DFT results

We ran DFT (LDA) on Y2ZrAl6 [P6/mmm] (on the lattice of Sc2ZrAl6) and found that its electronic density of states near the Fermi level (within about 0.2 eV) is 0.313 states/eV per atom.
We ran DFT-r2SCAN on YTl2BiSeS3 [Pm] and found that its density ρ is 6.643 g/cm^3, its mean nearest-neighbour (NN) spacing is 2.895 Å, its length of lattice vector a is 7.136 Å, its b-axis length is 4.106 Å, its unit cell dimension c is 7.882 Å and its lattice angle β of the conventional cell is 107.3 °.
When WC-type RuB (under biaxial strain of -1% in the (10-10) plane) is calculated with AM05, the electronic density of states near the Fermi level (within about 0.2 eV) is 0.272 states/eV per atom, the Fermi velocity averaged over the Fermi surface is 6.715 10⁵ m/s, the strain energy per atom is 4.771 meV atom⁻¹ and the average in-plane normal stress (+ tensile, − compressive) is -7.575 GPa.
We ran DFT-r2SCAN on tetragonal K3RbPo2 [P-4m2, No. 115] and found that its highest phonon frequency at q = 0 for the cell used in the calculation is 123.2 cm-1 and its excess enthalpy over a mechanical mixture of Fm-3m K2Po and Fm-3m Rb2Po is 4.599 meV atom⁻¹.
When monoclinic PdP2 [C2/c, No. 15] is calculated with PET-OMAD-S (machine-learned potential), the shear modulus (VRH average) is 56.66 GPa, the VRH Young's modulus is 146.7 GPa, the Hill-averaged Poisson ratio is 0.295, the polycrystalline longitudinal elastic wave velocity v_l is 5.858 km s⁻¹, the transverse acoustic velocity v_T in polycrystalline form is 3.161 km s⁻¹ and the Debye characteristic temperature from elastic data is 413.2 K.
When rhombohedral La2GeTiO6 [R-3, No. 148] is calculated with DFT-PBEsol, the cell volume per atom is 13.2 Å³ per atom.
We ran PET-OMAD-S (machine-learned potential) on monoclinic SnAu2Cu3 [C2/m, No. 12] and found that its B_0 is 115 GPa.
We ran rVV10 on Bi4SOSe2Cl4 [Cm] (+3% uniaxial strain along [001]) and found that its strain energy per atom is 0.716 meV atom⁻¹ and its uniaxial stress (+ tensile, − compressive) is 0.340 GPa.
When tetragonal Ca2BaPAs [P4mm, No. 99] is calculated with PET-MAD-S 1.6 (machine-learned potential), the B_0 is 29 GPa.
When triclinic ZnC4H4SeS3 [P1, No. 1] is calculated with DFT-r2SCAN, the theoretical energy band gap is 2.42 eV.
We ran CHGNet 0.3.0+D3(BJ) (machine-learned potential) on Ca2CdSO6 [R-3] and found that its shear modulus (VRH average) is 42.56 GPa, its VRH Young's modulus is 117.5 GPa, its Hill-averaged Poisson ratio is 0.380, its polycrystalline longitudinal elastic wave velocity v_l is 6.904 km s⁻¹, its transverse acoustic velocity v_T in polycrystalline form is 3.038 km s⁻¹ and its Debye characteristic temperature from elastic data is 451.8 K.
We ran DFT-PBEsol on monoclinic Zn2Ge2Bi3As [C2, No. 5] and found that its electronic density of states near the Fermi level (within about 0.2 eV) is 0.082 states/eV per atom, its shear modulus (VRH average) is 21.14 GPa, its VRH Young's modulus is 55.30 GPa, its Hill-averaged Poisson ratio is 0.308, its polycrystalline longitudinal elastic wave velocity v_l is 3.283 km s⁻¹ and its transverse acoustic velocity v_T in polycrystalline form is 1.728 km s⁻¹.
We ran DFT-r2SCAN on tetragonal MgB2GeN4 [I-42m, No. 121] (P = 16 GPa) and found that its low-frequency dielectric constant is 10.1.
When tetragonal SnGa4Sb2Te [I-42m, No. 121] (P = 4 GPa) is calculated with DFT-PBEsol, the theoretical energy band gap is 0.43 eV.
When tetragonal Pd2ZrSr [P4/mmm, No. 123] (biaxially strained by -1.5% in the (001) plane, cell otherwise fixed) is calculated with PET-OMAD-S (machine-learned potential), the strain energy per atom is 5.641 meV atom⁻¹ and the average in-plane normal stress (+ tensile, − compressive) is -2.892 GPa.
When tetragonal GaIr2Zr [I4/mmm, No. 139] is calculated with DFT-PBEsol, the B_0 is 230 GPa.
We ran DFT (LDA) on CrB-type YGe [Cmcm] (+2.4% shear strain between [010] and [100]) and found that its electronic density of states near the Fermi level (within about 0.2 eV) is 0.495 states/eV per atom, its Fermi velocity averaged over the Fermi surface is 4.578 10⁵ m/s, its strain energy per atom is 2.162 meV atom⁻¹ and its stress in shear is 1.332 GPa.
When trigonal Hf2S3Te [P3m1, No. 156] is calculated with HSE06+D3(BJ), the formation energy from the elements is -1.64 eV/atom.
When tetragonal Cu2Ta [I4/mmm, No. 139] is calculated with DFT-PBEsol (remark: doubtful), the resistivity ρ at 300 K is 16.9 uOhm cm.
When orthorhombic HgCaSrF6 [Imm2, No. 44] is calculated with SevenNet-l3i5 (machine-learned potential), the formation energy from the elements is -3.14 eV/atom.
When orthorhombic GaAlSrS2Se2 [Ama2, No. 40] is calculated with DFT-PBEsol, the cell volume per atom is 24.5 Å³ per atom.
We ran DFT-HSE06 on tetragonal Ru2YP2 [I4/mmm, No. 139] (remark: without LO-TO splitting) and found that its highest phonon wavenumber at q = 0 (without LO–TO splitting) is 435 cm-1.
When trigonal V2Nb4CN5 [P3m1, No. 156] is calculated with mBEEF (remark: doubtful: it includes the strain energy of another functional's geometry), the formation energy from the elements is -1.00 eV/atom.
We ran MACE-MPA-0 (machine-learned potential) on tetragonal PdPt6Ti [P4/mmm, No. 123] (biaxially strained by +2% in the (001) plane, cell otherwise fixed) (remark: without LO-TO splitting) and found that its highest phonon wavenumber at q = 0 (without LO–TO splitting) is 167 cm-1.
When L12 CoNi3 [Pm-3m, No. 221] is calculated with HSE12, the theoretical energy band gap is 0.00 eV.
When trigonal TiWSe3Te [P3m1, No. 156] is calculated with DFT-HSE06, the electronic density of states near the Fermi level (within about 0.4 eV) is 0.243 states/eV per atom.
We ran MACE-MPA-0 (machine-learned potential) on A15 AuV3 (under biaxial strain of +1.2% in the (001) plane) and found that its strain energy per atom is 2.149 meV atom⁻¹ and its average in-plane normal stress (+ tensile, − compressive) is 2.147 GPa.
When Mg4S3Te [Cm] is calculated with DFT-r2SCAN, the formation energy from the elements is -1.47 eV/atom.
When Nb4Au [Fmmm] is calculated with PET-OMAD-S (machine-learned potential), the B_0 is 161 GPa.
We ran DFT (LDA) on rhombohedral Sn2SeTe [R-3m, No. 166] (remark: doubtful: it includes the strain energy of another functional's geometry) and found that its formation energy from the elements is -0.34 eV/atom.
We ran SevenNet-0 (machine-learned potential) on tetragonal TaW2B2 [P4/mbm, No. 127] and found that its B_0 is 298 GPa.
When monoclinic Cu3PtRh2 [Pm, No. 6] is calculated with DFT-PBEsol, the electronic density of states near the Fermi level (within about 0.4 eV) is 1.109 states/eV per atom.